Simulation summary

ruthenium [P63/mmc], atomic bromine adsorbed on the (0001) surface, unreconstructed, with the B step (close-packed, with a triangular microfacet), on the vicinal (01-19) surface with terraces 10.5 Å wide on average, between A and B steps in turn, one Br per 8.1 Å of step, with Br at the step, bonded to 1 Ru of the step's edge and 1 Ru of the terrace | PBEsol (remark: not checked against measurements; on a coarse k-mesh; may be a saddle) | energy above the most favorable binding site at the step: 0.58 eV